GaN (gallium mononitride), defect pair of Al at the Ga position and Sn at the Ga position, charge state +1 by r2SCAN (remark: such values missed their lab check, which had only other elements) → Ga 2p core-electron binding energy shift ΔCEBE referenced to defect-free bulk (initial-state model, mean of 3 atoms at a distance of 2.8 Å from the defect centre) 0.47 eV, Ga 2p core-electron binding energy shift ΔCEBE referenced to defect-free bulk (initial-state model, mean of 2 atoms at a distance of 3.5 Å from the defect centre) 0.32 eV, Ga 2p core-electron binding energy shift ΔCEBE referenced to defect-free bulk (initial-state model, mean of 4 atoms at a distance of 4.2 Å from the defect centre) 0.29 eV, Ga 2p binding energy shift relative to defect-free bulk in the initial-state approximation (single atom 4.7 Å from the defect centre) 0.25 eV